DFT results

formula, symmetry, case, theory, γ_surf [J/m2]
(110) cubic Cu-Ti-Al compound Cu₂TiAl surface, Fm3̄m, "outermost layer Cu₂TiAl, subsurface Cu₂TiAl", r2SCAN, 1.96
(102) chalcopyrite Ga₂AsP surface, -, "outermost layer Ga₂AsP, subsurface Ga₂AsP", r2SCAN, 0.81
(010) monoclinic SrLaMgTaO₆ surface, Pc, "outermost layer O, subsurface O and La", r2SCAN, 1.44
(110) tetragonal gallium titanium nitride GaTi₈N₄ surface, I4/m, "outermost layer a half layer of Ga, subsurface Ti", r2SCAN, 2.14
hexagonal BeO (beryllia), P6₃/m, "(101̄1) face, outermost layer BeO, subsurface BeO and BeO", r2SCAN, 1.26
(101) tetragonal Ba₂YCu₃O₆ surface, -, "outermost layer CuO, subsurface Ba", r2SCAN, 1.06
triclinic Na₄SnO₄ (sodium orthostannate), P1̄, "(22̄1) face, outermost layer NaO (out of Na₄SnO₄), subsurface Na₃SnO₃ (out of Na₄SnO₄) and Na₄SnO₄", r2SCAN, 0.77
Ca2FeN2, C2/m, "(20-1) surface, ending in Ca over CaN2", r2SCAN, 0.83
(010) monoclinic barium magnesium manganese fluoride BaMgMnF₇ surface, P2₁/c, "outermost layer F, subsurface F (out of 3 F), 2 F (out of 3 F) and Mg", r²SCAN+U, 0.68
(101) tetragonal Hf-Cd compound Hf₂Cd surface, I4/mmm, "outermost layer a half layer of Cd, subsurface Hf", r2SCAN, 1.86
(001) orthorhombic lanthanum yttrium oxide surface, Pnma, "outermost layer 2 O, subsurface O", r2SCAN, 1.20
(021) orthorhombic yttrium aluminum carbide YAlC surface, Cmcm, "outermost layer Y, subsurface AlC", r²SCAN+rVV10, 1.74
(103) tetragonal BiOSe surface, I4/mmm, "outermost layer OSe, subsurface 2 Bi", r2SCAN, 0.45
triclinic SrGeO₃ (strontium germanate), P1̄, "(001) face, outermost layer 2 Sr, subsurface a half layer of O and O", r2SCAN, 0.88
(110) orthorhombic zinc vanadium oxide ZnV₃O₈ surface, Iba2, "outermost layer O, subsurface O and 2 O", r²SCAN+U, 0.38
(010) orthorhombic Sr-In-Bi compound Sr₅In₂Bi₆ surface, Pbam, "outermost layer Sr, subsurface Bi", r²SCAN+rVV10, 0.73